First-principles data

[hybrid DFT (HSE06)] Ni1 Rh1 Sc2 [P4/mmm]: lowest zone-centre optic mode frequency (negative when imaginary) = 130.9 1/cm
[DFT (r2SCAN)] Hg2SeTe [Pmmn]: V/N = 26.1 Å3/atom
[DFT (r2SCAN)] Cu2 In1 [C2/c], biaxially strained by -1.2% in the (010) plane: density of electronic states g(E) within roughly 0.2 eV on either side of the Fermi level = 0.273 states/eV per atom, ΔE vs. the undeformed cell = 2.376 meV/atom, ⟨σ∥⟩ (tension positive) = -2.071 GPa
[SevenNet-l3i5 (machine-learned potential)] Ag2 K1 O4 V1 [I4̄2m]: lowest zone-centre optic mode frequency (negative when imaginary) = -30.94 1/cm
[hybrid DFT (HSE06)] TiAl3-type Pd₃In, P = 2.5 GPa: density of electronic states g(E) within roughly 0.2 eV on either side of the Fermi level = 0.271 states/eV per atom, average vF = 9.410 10⁵ m/s
[MACE-MPA-0 (machine-learned potential)] O2 S1 Zr3 [P6₃/mmc]: V/N = 14.7 Å3/atom
[SevenNet-0 (machine-learned potential)] hexagonal WC [P6̄m2], uniaxial strain ε = +1.6% along [0001]: lowest zone-centre optic mode frequency (negative when imaginary) = 384.4 1/cm
[PET-MAD-S 1.6 (machine-learned potential)] Cl2 Fr2 K2 O1 [I4/mmm] (remark: without LO-TO splitting): highest-frequency Γ mode without LO–TO splitting = 258 1/cm
[HSE06+D3(BJ)] Al1 Cl1 S1 [C2/m]: computed min. direct gap = 5.033 eV
[rVV10] S3 Se1 V1 W1 [P3m1], biaxially strained by +1.5% in the (0001) plane: lowest zone-centre optic mode frequency (negative when imaginary) = 27.16 1/cm
[r2SCAN+D3(BJ)] Ag1 Cu2 Fr1 Se2 [C2/m], biaxially strained by -2% in the (010) plane: lowest zone-centre optic mode frequency (negative when imaginary) = 45.63 1/cm, mean high-frequency relative permittivity = 5.126, orientationally averaged refractive index in the long-wavelength limit = 2.264
[PET-MAD-S 1.6 (machine-learned potential)] Cd4 Pb1 S4 Se1 [R3m]: E_form = -0.73 eV/atom